First-principles data

the gas-phase dissociative electron attachment e⁻ + GeCl(NMe2)2 → Ge(NMe2)2 + Cl⁻ | B2GP-PLYP-D3(BJ)//ωB97X-D3(BJ) (remark: not checked against measurements) | thermochemical threshold energy at 0 K: -1.31 eV
amorphous In-Ga-O with In:Ga = 2:1, In atom (bonded to 6 O; to 7 O without the defect; 2.63 Å from the defect) at an O vacancy holding two H (charge +2; as one H on metal and a hydroxyl; the missing O was bonded to 4 In; nearest metals In at 2.1 Å, In at 2.2 Å, In at 2.3 Å, In at 2.6 Å and In at 3.6 Å) | HSE06 on r2SCAN geometries (remark: such values missed their lab check, which had only other elements; a learned potential made the glass) | quadrupole coupling C_Q of ¹¹⁵In: -256 MHz
rutile germania, Ge-site Ni, most favourable atomic arrangement for each defect charge | DFT (r2SCAN) (remark: not checked against measurements) | lowest principal value of the elastic dipole (positive if it expands the crystal) (charge 0): -3.5 eV | middle principal value of the elastic dipole (positive if it expands the crystal) (charge 0): -2.1 eV | highest principal value of the elastic dipole (positive if it expands the crystal) (charge 0): -2.1 eV
CNH2(ads) → NH2(ads) + C(ads) on Rh(111) | harmonic transition-state theory on r2SCAN+rVV10//rev-vdW-DF2 (remark: the same calculation in rev-vdW-DF2 missed its lab check on barriers; the slab's lower magnetic state isn't used) | log10 of the forward rate constant in s⁻¹ (200 °C): -6.1 | log10 of the forward rate constant in s⁻¹ (300 °C): -2.9 | log10 of the forward rate constant in s⁻¹ (400 °C): -0.7 | log10 of the backward rate constant in s⁻¹ (300 °C, per site at unit coverages): -0.4
IGZO (#10), In-site W, cation-ordered structure, In site coordinated by 6 O, average distance 2.19 Å, total magnetic moment 0 μB for q = +3 and 1 μB for q = +2 | hybrid DFT (HSE06) | transition level above valence band (+3/+2): 2.06 eV | transition level below conduction band (+3/+2): 0.96 eV
step in which adsorbed CH3N(CH2)CH2CN(CH3)CH3 and adsorbed O react to give adsorbed CH3N(CH)CH2CN(CH3)CH3 and adsorbed OH on Ni(111) | optB88-vdW//rev-vdW-DF2 (remark: not checked against measurements) | reaction energy (each species adsorbed separately): 0.34 eV
the first transition state in the aqueous oxidation of the Si-H bond of Si(OSiH3)(SiH3)(OH)-H (a cluster model of silicon with oxygen) by H2O2, 3 further explicit waters, etchant at 1 mol/L, multistep oxidation; at this point: Si-O forms and H transfer | ωB97M-V/SMD//B3LYP-D4 | Si-H Wiberg bond order (bond to the leaving group): 0.85 | intrinsic atomic orbital charge on the central Si: 1.23 e | intrinsic atomic orbital charge on the leaving H: -0.22 e | Si-O Wiberg bond order (forming bond): 0.37
monoclinic P21/c Hf0.5Zr0.5O2 with 6.25% cation-site B doping and 1.56% of O sites vacant for charge compensation, 0 GPa, Hf15Zr15B2O63 quasirandom supercell, single configuration | hybrid DFT (HSE06) (remark: not checked against measurements) | mean optical permittivity: 4.25
adsorbate-free Ru(0001), surface Ru atom (bonded to 9 Ru, and to 2 C of the adsorbate; 0.1 Å above the adsorbate-free surface's top heavy atom) beside the adsorbed product of the step Cu(acac)2 → Cu(acac)* + acac*, areal coverage of 0.99 per square nanometer | r2SCAN ΔSCF on r2SCAN+rVV10 geometries (remark: its lab check passed, but had no case like this; the product may have lower forms) | core-level Ru 3d5/2 binding energy (from the Fermi level, calibrated to one measured line): 279.70 eV | core-level Ru 3d5/2 binding-energy shift (relative to the substrate's own line): -0.29 eV | initial-state part of the Ru 3d5/2 shift (relative to the substrate's own line): -0.30 eV | final-state (screening) part of the Ru 3d5/2 shift (relative to the substrate's own line): 0.01 eV
the gas-phase dissociation GeI3 → GeI2 + I | PBE0-D3(BJ)//ωB97X-D3(BJ) (remark: not checked against measurements) | bond dissociation energy at 0 K: 1.21 eV
amorphous In-Ga-Zn oxide (In:Ga:Zn = 2:2:1), O atom (bonded to 3 In at 2.06 to 2.10 Å), defect-free, quenched sample 1 | LAK on r2SCAN geometries (remark: such values missed their lab check; a learned potential made the glass) | quadrupole coupling C_Q of ¹⁷O: 4.39 MHz
zinc oxide, Zn-site Ru, charge +1, spin 5/2, about C3v symmetry, nucleus: Ru with 4 O at 2.04 to 2.05 Å, part of the defect and with the most spin | DD-PBE0 on HSE06 geometries (remark: not checked against measurements) | quadrupole coupling eQVzz/h of ¹⁰¹Ru: 13.8 MHz
an isolated pair of neutral Cr and W atoms, lowest electronic state found, the interaction energy over the bare nuclei's repulsion | scalar-relativistic r2SCAN (remark: not checked against measurements; lacks spin-orbit coupling, which matters here) | screening function (1.6 Å apart): 5.58e-05 | screening function (1.8 Å apart): -9.35e-05 | screening function (2 Å apart): -0.000139
2H-tungsten diselenide (#194), interstitial Si atom, using elemental reference phases for the atomic chemical potentials | hybrid DFT (HSE06) (remark: a lower state may be missing; not checked against measurements) | formation energy with Fermi level in mid gap: 4.20 eV | most stable charge with Fermi level in mid gap: 0.00 e | formation energy with Fermi level at valence band top (charge +2): 2.81 eV | formation energy with Fermi level at valence band top (charge 0): 4.20 eV | formation energy with Fermi level at valence band top (charge -2): 5.91 eV
wurtzite GaN with Zn on 2.08% of the cation sites and O on 2.08% of the anion sites, stress-free, one quasi-random Ga47ZnN47O cell | r2SCAN+rVV10 (remark: not checked against measurements) | electromechanical coupling kt²: 1.7 %
Mg-Zr co-doped wurtzite GaN with 8.33% Mg and 8.33% Zr on the cation sites, zero stress, one Ga40Mg4Zr4N48 SQS supercell, best unconstrained minimum-energy path found for switching 48 f.u. | DFT (r2SCAN) (remark: not checked against measurements) | switching barrier: 97.0 meV per formula unit
(2×1) Si(001) with H termination everywhere else, band of the bend of SiH bonded to Cl and two Si (the lower in wavenumber of 2 such; one mode per cell) at the reacting site before the step Cl* + H* → HCl(g) (with both atoms from the first of two neighbouring top atoms that aren't dimerised (SiH-Cl and GeH-H); each site atom also has an outer H), 2.4 nm² supercell | rev-vdW-DF2 | harmonic wavenumber: 622 cm-1
oxygen vacancy in amorphous indium–gallium–zinc oxide (In:Ga:Zn atomic ratio 4:1:1), Fermi level at the conduction band edge, relative to ½O2 | hybrid DFT (HSE06) (remark: a learned potential made the glass; not checked against measurements) | standard deviation over sites of the formation energy (charge +2): 0.58 eV
amorphous indium gallium zinc oxide with an atomic ratio of In:Ga:Zn = 1:3:2, O atom (bonded to 1 Ga and 3 Zn; 3.17 Å from the defect) at interstitial H (charge -1; as a hydroxyl; nearest metals Ga at 2.3 Å, Zn at 2.5 Å, Ga at 2.8 Å, Zn at 2.8 Å and Ga at 2.9 Å) | DFT (r2SCAN) (remark: such values missed their lab check; a learned potential made the glass; metals trap two of the electrons, and in HSE06 such forms are almost never as stable as charge +1) | quadrupole coupling C_Q of ¹⁷O: 2.32 MHz | field-gradient asymmetry η: 0.60
clean copper (111) surface, full inhibitor layer of 1,3-dimethylimidazol-2-ylidene (bound by IMe → C5H7N2* + ½ H2), inhibitor coverage 3.4 nm⁻² (molecules), 1.48 nm² cell | r2SCAN+rVV10 | diameter of the widest opening once the most weakly held molecule is removed: 2.2 Å | fraction of the surface covered by the molecules' van der Waals spheres: 0.92 | diameter of the widest opening: 1.2 Å | mean height of the molecules' top atoms above the surface: 5.3 Å
amorphous TiO2 with 4.1 OH per nm², reaction O-H* + TiCl4 → O-TiCl3* + HCl at a full inhibitor layer of bis(dimethylamino)dimethylsilane (bound by SiMe2(NMe2)2 + H* → SiC4H12N* + C2H7N; 2.0 per nm²), less one molecule per cell,, 1.46 nm² cell | rev-vdW-DF2//r2SCAN+rVV10 (remark: not checked against measurements; one patch of a glass that a learned potential made) | transition-state energy (relative to the separated reactants): -0.36 eV | activation barrier (from the adsorbed state): 0.48 eV | shift of the transition-state energy by the inhibitor (inhibited less uninhibited surface, each at its best site): 0.45 eV | reaction energy (from the separated reactants to the adsorbed products): -0.86 eV | reaction energy (from the separated reactants to the separated products): -0.43 eV
amorphous Hf2Si2O5N2, reaction Si-O + H2O → Si-OH + H-O of one molecule with one Si-O bond, at one 1.64 Å bond picked for a low transition state, with the attacked Si bonded to 3 O and 1 N, and the leaving O to 1 Si and 2 Hf at angles of 90° and 138° to the bond | PBE0-D3(BJ) on r2SCAN+rVV10 geometries (remark: barely checked against measurements; a learned potential made the glass; other bonds change too; probably about 0.2 eV too low, to judge by coupled cluster on molecules; the search is unsure in glasses with a metal; the attacked bond doesn't fully break) | transition-state energy (relative to the free gas and the empty glass): -0.04 eV
gas-phase dissociation HfF4(SMe2) → HfF3(SMe2) + F | PBE0-D3(BJ)//ωB97X-D3(BJ) (remark: not checked against measurements) | bond dissociation energy at 0 K: 6.82 eV
organosilicate glass (SiCOH) with one methyl group to three Si (modelled as Si30C10O55H30), one triplet O2 molecule, at one cell's bottleneck, centred 1.83 Å from the nearest atom of the undisturbed glass, closest contact O to H 2.46 Å | r2SCAN+rVV10 (remark: the glass is a bond-switching model; the search can miss sites where the gas takes an electron or reacts) | length of the hop over the barrier: 5.9 Å | largest net move of an atom of the glass in the hop over the barrier: 0.1 Å | barrier of that single hop from its shallower side (at coarser settings): 0.22 eV | barrier of that single hop from its deeper side (at coarser settings): 0.22 eV